Computed values

| Compound | Space group | Theory | Remark | Calculated smallest direct gap [eV] | observed |
|---|---|---|---|---|---|
| Dy2O3 (dysprosium sesquioxide) | No. 164 | HSE06 | 4f levels left out | 5.95 | Dy2O3 (Ia-3): band gap 5.0 eV |
| SrPa2PuO8 | No. 119 | HSE06 | - | 2.89 | - |